Calculated properties

Pt4 Sn12 Sr1 [Im-3] / DFT-r2SCAN / formation energy -0.42 eV per atom
barium sulphate [I41/amd] / DFT-r2SCAN / formation energy -2.41 eV per atom [expt.: BaSO4 (barite, Pnma): formation enthalpy -1465 kJ/mol (298 K)]
elpasolite Cs2NaSmF6 / DFT-r2SCAN / formation energy -3.56 eV per atom
ScAu2Al4 [Pnma] / DFT-r2SCAN / formation energy -0.57 eV per atom
Ag2 Cu4 Y3 [C2/m] / DFT-r2SCAN / formation energy -0.22 eV per atom
Ga1 Ge1 La1 [I41md] / DFT-r2SCAN / formation energy -0.85 eV per atom
K4 La1 O12 Pu3 [C2/m] / r²SCAN+U / formation energy -2.72 eV per atom
LiCe5S8 [I-4] / DFT-r2SCAN / formation energy -2.31 eV per atom